## hydroxylated α-cristobalite SiO2(101) (single silanols, 4.9 OH/nm²), surface O atom (bonded to H and Si, and to W of the adsorbate; donating an H bond to O; 0.2 Å below the adsorbate-free surface's top heavy atom) beside the adsorbed product of the step O-WCl4* + NH3 → O-WCl3(NH2)* + HCl (earlier: WCl5 binds at O-H and loses Cl as HCl), coverage 0.61 per nm²
r2SCAN+rVV10 results
remark: the product may have lower forms
O–H bond length: 0.97 angstrom
O–Si bond length: 1.66 angstrom
surface–adsorbate O–W bond length: 2.43 angstrom
H···A contact length of the donated hydrogen bond (A = O): 2.19 angstrom

## amorphous InGaZnO4 with 6.9 OH groups/nm², O atom (in C4H13N2OTi; bonded to H and Ti; donating an H bond to O) of the adsorbed product of the step O-Ti(NMe2)3* + H2O → O-Ti(NMe2)2(OH)* + HNMe2 (earlier: Ti(NMe2)4 binds at O-H and loses NMe2 as HNMe2), coverage 0.86 per nm²
r2SCAN+rVV10 results
remark: one small patch, and a learned potential made the glass; the surface is metastable, as it has a lower form; the product may have lower forms
O–H bond length: 0.97 angstrom
O–Ti bond length: 1.85 angstrom
H···A contact length of the donated hydrogen bond (A = O): 2.16 angstrom
height relative to the topmost heavy atom of the surface before adsorption: 0.7 angstrom

## clean (1-102) face of Al2O3 in the alpha phase, O atom (bonded to H and C, and to Al of the surface; donating an H bond to O) of intact adsorbed EtOH, coverage 0.82 per nm²
r2SCAN+rVV10 results
O–H bond length: 1.03 angstrom
O–C bond length: 1.44 angstrom
O(adsorbate)-Al(surface) bond distance: 1.91 angstrom
H···A contact length of the donated hydrogen bond (A = O): 1.59 angstrom
height relative to the topmost heavy atom of the surface before adsorption: 1.4 angstrom

## clean monoclinic ZrO2(-111) surface, surface O atom (bonded to H and 2 Zr; donating an H bond to I; 0.1 Å above the adsorbate-free surface's top heavy atom) beside reacted HI (split into I (on Zr) and H (on O)), coverage 0.75 per nm²
r2SCAN+rVV10 results
remark: other products may be lower
O–H bond length: 0.97 angstrom
shortest O–Zr bond: 2.17 angstrom
longest O-Zr bond distance: 2.19 angstrom
H···A contact length of the donated hydrogen bond (A = I): 2.89 angstrom